DFT results

Formula  Space group  Case  Functional  Remark  Result
PdPb₂Cl₆  P2₁/c, monoclinic  Br replacing Cl (Br_Cl) (site 3 of 3), 8.33% Br doping  r2SCAN  -  calculated widest DOS gap near the Fermi level EF 1.630 eV; calculated electronic gap between occupied and empty levels 1.630 eV
Ir₃AgLa₂Ge₄  C222, orthorhombic  neutral La self-interstitial (Laᵢ), 30 atoms/cell  PBEsol  -  mean density of states in a window of roughly ±0.4 eV centred on EF 0.541 states/eV per atom
Pd2NiTe6  P-31m  neutral Te vacancy, 27-atom cell, from the pure elements  rev-vdW-DF2  doubtful: it includes the strain energy of another functional's geometry  E_f 1.51 eV
SrBa₃O₄  Amm2, orthorhombic  -  PBEsol  -  εs 8.5
Sc₃YMg₃  -  slab cut parallel to the (0001) plane, ≈13-Å-thick layer, indices in the ordered crystal's lattice basis  PBEsol  -  cell length a 8.665 angstrom; mean nearest-neighbour distance 3.155 angstrom; thickness excluding van der Waals radii 10.70 angstrom
Sc5Al3N8  P4mm  neutral N vacancy (site 5 of 6), 32-atom cell  r2SCAN  -  mean radial displacement of the defect's first coordination shell (positive outward) 0.050 angstrom; maximum host-atom displacement 0.081 angstrom
Fe₂MgP₂O₈  P1, triclinic  neutral Mg self-interstitial (Mgᵢ), 26 atoms/cell  WC  doubtful  calculated widest DOS gap near the Fermi level EF 0.224 eV
Mo₅Ta₄  Fmmm, orthorhombic  -  EAM (force field)  -  average volume per atom 16.6 Å^3/atom
Ga₄PtY  Cmcm, orthorhombic  (110) slab, 12.2 Å thin film  HSE06  -  calculated Eg 0.00 eV
Cu₉Ag  Cmmm, orthorhombic  (100) slab, 7.3 Å thin film  HSE06  doubtful: it includes the strain energy of another functional's geometry  surface energy 1.30 J/m2
Sr₃BaSi₈  P-3m1, trigonal  -  LDA  -  average volume per atom 22.8 Å^3/atom
InAuMgCa  -  slab cut parallel to the (110) plane, film thickness ~12 Å, plane indexed on the ordered lattice, Al replacing the outermost In atoms  optB88-vdW  -  electron work function 4.09 eV
US₂O₉  P-1, triclinic  neutral interstitial Cu atom (Cuᵢ), vs. pure elements, 24 atoms/cell  MACE-MPA-0 (machine-learned potential)  -  E_f 0.36 eV
LaHS₂  P2₁/m, monoclinic  (100) slab, 15.6 Å thin film  HSEsol  -  CBM depth below vacuum 2.72 eV
RuSc₂LiO₆  P2₁/c, monoclinic  Ti replacing Sc (Ti_Sc), 1 of 8 replaced  PBEsol  not the ground state  net spin magnetization integrated over the cell 11 μB; largest local spin magnetic moment μ_spin 1.521 μB
L10 FePt  P4/mmm  Cd substituting for Pt, 1 in 16  PBEsol  doubtful  net spin magnetization integrated over the cell 51.25 μB
Zn₄MgSe₅  I-4, tetragonal  -  HSE06  -  cell length a 9.092 angstrom; length of lattice vector c 5.755 angstrom; density ρ 4.752 g/cc; mean nearest-neighbour distance 2.480 angstrom; closest atom–atom distance 2.470 angstrom
Hf₂S₃Se  P2₁/m, monoclinic  2D slab, 1L nanosheet  HSE06+D3  -  mean nearest-neighbour distance 2.554 angstrom; thickness excluding van der Waals radii 3.032 angstrom; cell length a 3.651 angstrom; b-axis lattice constant 6.320 angstrom
Cd2Hg3Se2S3  Cm  -  PBEsol  -  average volume per atom 26.6 Å^3/atom
HfAg₂Cl₆  P-31m, trigonal  -  rVV10  -  effective mass of electrons 0.68 m₀
CuLa₆Se₅  C2/m, monoclinic  -  r2SCAN  -  closest atom–atom distance 3.005 angstrom
CuLi₄Br₅  R3m, rhombohedral  Te replacing Br (Te_Br) (site 3 of 5), 1 of 15 replaced  HSE06  -  calculated widest DOS gap near the Fermi level EF 3.161 eV; calculated electronic gap between occupied and empty levels 0.000 eV
scheelite-type rubidium perrhenate  -  (001) slab, 6.5 Å thin film  HSE06  -  CBM depth below vacuum 2.57 eV
Cr₂Tl₂BaO₈  R-3m, rhombohedral  neutral vacant O site (Va_O) (2-fold site), 26 atoms/cell  DD-r²SCANH  doubtful  calculated widest DOS gap near the Fermi level EF 3.366 eV
Sn₂IrRhBa  I-4m2, tetragonal  Sr replacing Ba (Sr_Ba), 1 of 5 replaced  PBEsol  -  mean density of states in a window of roughly ±0.4 eV centred on EF 0.451 states/eV per atom
NiI₃  R-3, rhombohedral  2D slab, 1L nanosheet  r²SCAN+rVV10  -  electron work function 5.95 eV
Ga₂Zn₂Mn₃  C2/m, monoclinic  -  r2SCAN  -  calculated Eg 0.00 eV
PVS4  C2/m  sheet, 2 layers  LDA  -  net magnetic moment μ 0.00 μB/atom
Cu₅S₄  I-42m, tetragonal  neutral vacant Cu site (Va_Cu) (site 1 of 3), 36-site supercell, μ_Cu at the Cu-rich limit  PET-OMAD-S (machine-learned potential)  -  E_f 0.25 eV
Al₃NiCo₂  P3m1, trigonal  (11-20) slab, 5.4 Å thin film  HSE06  -  net magnetic moment μ 0.62 μB/atom
Ca₂BN₂F  Pnma, orthorhombic  -  M05-2X  -  calculated widest DOS gap near the Fermi level EF 6.583 eV; calculated electronic gap between occupied and empty levels 6.583 eV
Ti4N  Pm-3m  F substituting for N, 25% F  r2SCAN  -  mean density of states in a window of roughly ±0.4 eV centred on EF 0.850 states/eV per atom